MgAgN (Pnma) by GGA-PBEsol → unit cell dimension a 7.599 Å, unit cell dimension b 3.568 Å, lattice parameter c 5.714 Å, ρ 6.267 g/cc, mean nearest-neighbour distance 2.244 Å, shortest interatomic distance 2.208 Å
CsLaS2 (R-3m), +2% biaxial strain in the (0001) plane, indexed on the ordered cell by GGA-PBEsol → unit cell dimension a 4.368 Å, lattice parameter c 23.44 Å [measured: unstrained CsLaS2 (α-NaFeO2 type, R-3m): a = 4.306, c = 24.08 Å (X-ray diffraction)]
TaNbCN (R3m), point defect Cl_C, 1/7 substitution by LDA → unit cell dimension a 3.149 Å, lattice parameter c 15.41 Å, average nearest-neighbor distance at the 6-coordinate dopant site 2.533 Å, volumetric strain based on volume per atom 3.159 %
Na4SnO3 (Cc) by GGA-PBEsol → unit cell dimension a 5.807 Å, unit cell dimension b 16.63 Å, lattice parameter c 5.875 Å, ρ 3.223 g/cc, mean nearest-neighbour distance 2.173 Å, angle β between the conventional lattice vectors a and c 110.0 °
LiCrPBr (P3m1), point defect Te_Br, 1/9 substitution by GGA-PBEsol → unit cell dimension a 3.549 Å, lattice parameter c 6.412 Å, average nearest-neighbor distance at the 6-coordinate dopant site 2.742 Å, volumetric strain based on volume per atom 0.722 %
GeSi2 (Cm), point defect Ga_Ge (site 1 of 3), with 25% gallium by GGA-PBEsol → unit cell dimension a 6.726 Å, unit cell dimension b 11.66 Å, lattice parameter c 6.793 Å, volumetric strain based on volume per atom 0.188 %
pyrite-type RuSe2 by GGA-PBEsol → unit cell dimension a 5.917 Å, ρ 8.305 g/cc, mean nearest-neighbour distance 2.460 Å, average distance between Ru and its 6 nearest neighbours 2.460 Å [measured: a = 5.933 Å (pyrite), density = 8.25 g/cm³ (pyrite)]
WMoS2Te2 (P3m1), point defect As_S (next to 3 Mo), 1/8 substitution by PBE+D3(BJ) → unit cell dimension a 3.332 Å, lattice parameter c 12.63 Å, average nearest-neighbor distance at the 3-coordinate dopant site 2.519 Å, volumetric strain based on volume per atom 0.040 %
CoCuAl (F-43m), point defect Cd_Al, 1/8 substitution by GGA-PBEsol → unit cell dimension a 5.496 Å, average nearest-neighbor distance at the 4-coordinate dopant site 2.452 Å, volumetric strain based on volume per atom 1.735 %
Ti5CN4 (R-3m), point defect O_N (site 2 of 2), with 25% oxygen by GGA-PBE → unit cell dimension a 3.023 Å, lattice parameter c 37.17 Å, average nearest-neighbor distance at the 6-coordinate dopant site 2.213 Å, volumetric strain based on volume per atom 1.002 %
HfZrC2 (R-3m), point defect Cl_C, 1/14 substitution by GGA-PBEsol → unit cell dimension a 3.310 Å, lattice parameter c 16.22 Å, average nearest-neighbor distance at the 6-coordinate dopant site 2.520 Å, volumetric strain based on volume per atom 2.838 %
Hf3CN2 (I4/mmm) by r²SCAN → unit cell dimension a 3.221 Å, lattice parameter c 13.76 Å
In2Ga2Se3Te (P1), point defect P_Se (site 1 of 3), at a (100) biaxial strain of +1% (ordered structure's axes), site fraction 1/12 by PBE+D3(BJ) → unit cell dimension a 4.029 Å, unit cell dimension b 6.995 Å, lattice parameter c 8.285 Å, average nearest-neighbor distance at the 3-coordinate dopant site 2.443 Å, volumetric strain based on volume per atom -1.669 %
InAlPAs (R3m), point defect Sn_In, at a (0001) biaxial strain of -1.5% (ordered structure's axes), site fraction 1/7 by GGA-PBEsol → unit cell dimension a 4.014 Å, lattice parameter c 20.38 Å, average nearest-neighbor distance at the 4-coordinate dopant site 2.578 Å, volumetric strain based on volume per atom 0.598 %
GeSi15 (Amm2) by GGA-PBEsol → unit cell dimension a 7.713 Å, unit cell dimension b 7.713 Å, lattice parameter c 10.88 Å
Al5P2As3 (R3m) by r²SCAN → unit cell dimension a 3.956 Å, lattice parameter c 48.45 Å, ρ 3.199 g/cc, mean nearest-neighbour distance 2.407 Å, shortest interatomic distance 2.371 Å